Computed values

Task: estimate the non-SCC DFTB (tight binding) result for beta-quartz SiO2 ((10-10)-plane biaxial strain: +2%).
Answer: ΔE vs. the undeformed cell 6.980 meV per atom and average in-plane normal stress (+ tensile, − compressive) 4.286 GPa

Q: What does MACE-MPA-0 (machine-learned potential) give for TaWN2 [Amm2]?
A: The average volume per atom is 10 A^3/atom.

Task: estimate the EAM (force field) result for W4Ag [I4/mmm].
Answer: C44 141.0 GPa, Poisson's ratio from the Hill-averaged bulk and shear moduli 0.309, speed of sound (longitudinal, polycrystalline) 4.892 km/s, shear sound speed (polycrystalline) 2.570 km/s and θ_D from elastic constants 336.9 K

Q: What does DFT-r2SCAN give for PbGe [F-43m]?
A: The average volume per atom is 32 A^3/atom.

Q: What does MACE-MPA-0 (machine-learned potential) give for Fe2Pt3Ni3 [Cmmm] (at 10 GPa)?
A: The average volume per atom is 13 A^3/atom.

Task: estimate the DFT-PBEsol result for La2FeTiO6 [P4/mmm].
Answer: average volume per atom 11 A^3/atom

Q: What does PET-OMAD-S (machine-learned potential) give for Al2PSb [R3m]?
A: The E_f is -0.3 eV atom⁻¹.

Task: estimate the DFT-PBEsol result for Ga3NAs2 [P3m1].
Answer: average volume per atom 19 A^3/atom

Task: estimate the DFT-PBEsol result for monoclinic ZrO2 ((001)-plane biaxial strain: -1%) (remark: doubtful).
Answer: hole effective mass (harmonic mean over directions) 2.896 m_e

Task: estimate the r2SCAN+D3(BJ)-ATM result for Al4B4N4As3P [P-6m2] ((0001)-plane biaxial strain: +3%).
Answer: average volume per atom 16 A^3/atom

Task: estimate the DFT (LDA) result for Fe3Co2Pd2 [R3m] (-2.4% [0001] uniaxial strain).
Answer: near-Fermi-level density of states (DOS, window half-width ≈ 0.2 eV) 1.452 states/eV per atom, electron spin polarization in an energy window around E_F -25.86 %, maximum local spin moment 2.488 μ_B, ΔE vs. the undeformed cell 6.568 meV per atom and uniaxial stress (tension positive) -7.358 GPa

Task: estimate the MACE-MPA-0 (machine-learned potential) result for Zr2HfN3 [P-3m1].
Answer: bulk modulus B_0 259 GPa

Q: What does revPBE give for CdS [P63/mmc] (at 3 GPa) (remark: doubtful: it includes the strain energy of another functional's geometry)?
A: The H − H_WZ is 114.1 meV per atom.

Task: estimate the MACE-MPA-0+D3(BJ) (machine-learned potential) result for In3Ga2As5 [Cm] ((100)-plane biaxial strain: -1%).
Answer: average volume per atom 26 A^3/atom

Q: What does DFT-PBE give for HfTiN2 [Pmmn] (-1% biaxial strain in the (001) plane)?
A: The near-Fermi-level density of states (DOS, window half-width ≈ 0.2 eV) is 0.368 states/eV per atom, the ΔE vs. the undeformed cell is 3.618 meV per atom and the average in-plane normal stress (+ tensile, − compressive) is -5.489 GPa.

Task: estimate the PBE+D3(BJ) result for S [P3_221] (+3% [1-100] uniaxial strain).
Answer: ΔE vs. the undeformed cell 0.218 meV per atom and uniaxial stress (tension positive) 0.257 GPa

Task: estimate the DFT-PBEsol result for WMoO6 [P4mm] ((001)-plane biaxial strain: -1%).
Answer: ΔE vs. the undeformed cell 3.920 meV per atom and average in-plane normal stress (+ tensile, − compressive) -4.236 GPa

Q: What does MACE-MPA-0 (machine-learned potential) give for Ni2GeSi [P2_1/m] ((001)-plane biaxial strain: +2.4%, cell clamped out of plane)?
A: The ΔE vs. the undeformed cell is 15.00 meV per atom and the average in-plane normal stress (+ tensile, − compressive) is 7.317 GPa.

Task: estimate the DFT-r2SCAN result for Os2P3C [Pmn21] (at 8 GPa).
Answer: calculated energy band gap 0.0 eV

Task: estimate the PET-OMAD-S+D3(BJ) (machine-learned potential) result for FeGa3 [P4_2/mnm] ((001)-plane biaxial strain: +2%, cell clamped out of plane).
Answer: ΔE vs. the undeformed cell 9.734 meV per atom and average in-plane normal stress (+ tensile, − compressive) 4.984 GPa

Q: What does DFT-r2SCAN give for HfTiSe2Te2 [P3m1] ((0001)-plane biaxial strain: -1.5%)?
A: The near-Fermi-level density of states (DOS, window half-width ≈ 0.2 eV) is 0.252 states/eV per atom.

Task: estimate the SevenNet-0 (machine-learned potential) result for FeSbI [Pmn2_1] (remark: doubtful: it relaxed to a cell whose proportions differ from the given one's by over 8%; without LO-TO splitting).
Answer: ω_max(Γ) 236 cm^-1

Q: What does DFT-r2SCAN give for Al5BN6 [R3]?
A: The electron effective mass is 0.35 m_e.

Task: estimate the DFT-PBE result for MgCr4O8 [F-43m] ((001)-plane biaxial strain: +0.5%).
Answer: magnetic moment 0.8 μB per atom

Q: What does MACE-MPA-0 (machine-learned potential) give for HfWS8 [P422]?
A: The Hill-averaged shear modulus G_H is 39.45 GPa, the Young's modulus E in the Hill approximation is 94.32 GPa, the C11 is 126.5 GPa, the C12 is 33.04 GPa, the C13 is -0.57 GPa and the C33 is 148.1 GPa.

Q: What does DFT-PBE give for Zr4Mo5Fe3 [C2/m] (ε = +2% along [010], all other strain components zero)?
A: The near-Fermi-level density of states (DOS, window half-width ≈ 0.4 eV) is 0.969 states/eV per atom, the electron spin polarization in an energy window around E_F is 8.21 %, the maximum local spin moment is 1.791 μ_B, the ΔE vs. the undeformed cell is 5.110 meV per atom and the uniaxial stress (tension positive) is 4.850 GPa.

Task: estimate the SevenNet-0 (machine-learned potential) result for Sr2TiSnO6 [I4/m] (at 2 GPa).
Answer: average volume per atom 13 A^3/atom

Task: estimate the DFT-PBE result for Mo4S7Se [R3m] (in the unit cell of Sn4S7Se).
Answer: magnetic moment 0.2 μB per atom

Task: estimate the DFT-r2SCAN result for In5Ga3Te8 [C2] ([100], [010] shear strain component = +1.5%).
Answer: ΔE vs. the undeformed cell 0.342 meV per atom and shear stress τ 0.229 GPa

Task: estimate the MS2 result for ZrNbCN [P4/mmm].
Answer: E_f -1.0 eV atom⁻¹

Task: estimate the LDA+SOC result for BiScO3 [R3c] ((0001)-plane biaxial strain: -1.5%, cell clamped out of plane).
Answer: calculated smallest valence-to-conduction band gap at the same k-point 2.724 eV

Q: What does DFT-PBE give for TaNb2Si6 [C222]?
A: The average volume per atom is 15 A^3/atom.